Calculated properties

When CsCl-type ruthenium monosilicide (Pm3̄m, no. 221) is calculated with LDA (remark: doubtful: it includes the strain energy of another functional's geometry), the energy relative to the P4/nmm structure is -191.3 meV/atom.
When HfZrAg (I4mm) is calculated with HSE06 (remark: doubtful: it includes the strain energy of another functional's geometry), the energy relative to the P4/nmm structure is -3.44 meV/atom.
When lead(II) oxide (P6₃mc, no. 186) is calculated with LDA, the energy relative to the P4/nmm structure is 211.3 meV/atom.